r2SCAN molecular dynamics gives one impact of a neutral 50 eV Ar atom on bare TiN(100) (incident along the normal, aimed at a point 0.1 Å from the highest Ti atom, on a line that passes 0.10 Å from Ti 0.2 Å below the top and 0.10 Å from N 2.2 Å below the top, slab at 0 K) (remark: one trajectory, not a mean) a largest depth attained by Ar along the inward normal from the uppermost host atom (negative above it) of -0.91 Å, a projectile–N distance of closest approach of 2.24 Å, a projectile–Ti distance of closest approach of 1.33 Å, a maximum recoil energy Er,max of Ti slab atoms of 31.90 eV and a maximum recoil energy Er,max of N slab atoms of 9.47 eV.

r2SCAN molecular dynamics predicts that one impact of a neutral 15 eV Ar atom on initially bare Si(100), with buckled dimers (p(2×2)), after adding 10.2 Cl per nm² (incident along the normal, aimed at a point 0.1 Å from the highest atom, which is Cl, on a line that passes 0.10 Å from Cl 1.0 Å above the top and 1.68 Å from Si at the top, slab at 0 K) (remark: one trajectory, not a mean) has a largest depth attained by Ar along the inward normal from the uppermost host atom (negative above it) of -2.37 Å, a projectile–Cl distance of closest approach of 1.84 Å, a projectile–Si distance of closest approach of 3.03 Å, a maximum recoil energy Er,max of Si slab atoms of 1.18 eV and a maximum recoil energy Er,max of Cl slab atoms of 12.02 eV.